First-principles data

Calculations on Ag2NiSn [P4/nmm] (+2% biaxial strain in the (110) plane) with GGA-PBEsol (remark: doubtful) yield an energy relative to the unstrained cell of 5.179 meV/atom.

With EAM (force field), we obtain for B2 CoAl [Pm-3m] (-1% uniaxial strain along [111]) an energy relative to the unstrained cell of 1.082 meV/atom and a uniaxial stress, positive in tension of -3.215 GPa.